Computed values

CuMg(SO4)2 in P21/c, #14 by r2SCAN+U => calculated least direct gap 2.34 eV
NbNOF6(103) surface in P42cm, #101 by r2SCAN+rVV10 => surface energy 0.18 J/m²